Simulation summary

NiPtTeO6 [P42nm]; r2SCAN+U; gap slope with pressure 28.2 meV/GPa; calculated gap slope with log volume -5.99 eV; calculated least direct gap slope with log volume -5.99 eV; log moment slope with log volume 0.02; hydrostatic bulk modulus 212 GPa
NaYMgWO6 [P21]; r2SCAN; gap slope with pressure 12.0 meV/GPa; calculated gap slope with log volume -1.69 eV; calculated least direct gap slope with log volume -1.77 eV; hydrostatic bulk modulus 141 GPa
MgNb₃O₈ [Cm, monoclinic]; r2SCAN; gap slope with pressure -34.3 meV/GPa; calculated gap slope with log volume 4.50 eV; calculated least direct gap slope with log volume 5.69 eV; log moment slope with log volume 13.4; hydrostatic bulk modulus 131 GPa
MgMn₂Sb₄O₁₂ [P1, triclinic]; r2SCAN+U; gap slope with pressure -13.7 meV/GPa; calculated gap slope with log volume 1.23 eV; calculated least direct gap slope with log volume 1.18 eV; log moment slope with log volume 0.03; hydrostatic bulk modulus 89.7 GPa
Cu10Hg3Zn2Sn5S20 [C2]; r2SCAN; gap slope with pressure 28.9 meV/GPa; calculated gap slope with log volume -2.13 eV; hydrostatic bulk modulus 73.5 GPa
Sr₆MgRu₂O₁₂ [C2/m, monoclinic]; r2SCAN; gap slope with pressure 1.4 meV/GPa; calculated gap slope with log volume -0.18 eV; log moment slope with log volume 0.34; hydrostatic bulk modulus 124 GPa
Ba3In2O5Se [P4/mmm]; r2SCAN; gap slope with pressure 97.3 meV/GPa; calculated gap slope with log volume -7.37 eV; calculated least direct gap slope with log volume -7.37 eV; hydrostatic bulk modulus 75.8 GPa
AuSeO3 [P-1]; r2SCAN+rVV10; gap slope with pressure -31.9 meV/GPa; calculated gap slope with log volume 0.85 eV; calculated least direct gap slope with log volume 0.87 eV; hydrostatic bulk modulus 26.8 GPa